r²SCAN+rVV10 predicts that HfI4 adsorbed on a full inhibitor layer of butanal (bound by butanal → C4H7O* + ½ H2; 4.0 per nm²), less one molecule per cell, on bare (110) face of tungsten (in-plane cell area 1.48 nm²) has a closest approach of the molecule's I to any surface W atom of 2.83 Å, a d$_{min}$(Hf_molecule–O_inhibitor) of 2.05 Å, a Hf height of the precursor above the pristine layer's top heavy atom of -0.5 Å and a net charge of the adsorbed molecule by Bader charge analysis of 0.14 e.